- a shorted capacitor of polar (Pca21) Hf0.5Zr0.5O2 (111) between Ir(111) electrodes, 6 cation planes thick, ordered alloy, fcc Ir strained to fit the film, abrupt single-domain model, polarization counted from cubic fluorite, with 1/2 O added and 1/2 H added for each outermost cation at its top interface: PBEsol with a finer k-mesh on r²SCAN+rVV10 geometries (remark: not checked against measurements) energy of the up-polarized state relative to the down-polarized state -0.29 J m-2
- ferroelectric Pca2_1 HfO₂(001) film sandwiched between W(110) electrodes under short-circuit conditions, 8 cation planes thick, bcc W strained to fit the film, abrupt single-domain model, polarization counted from cubic fluorite, with 1/2 O added for each outermost cation at its top interface: PBEsol with a finer k-mesh on r²SCAN+rVV10 geometries (remark: not checked against measurements) energy of the up-polarized state relative to the down-polarized state -0.05 J m-2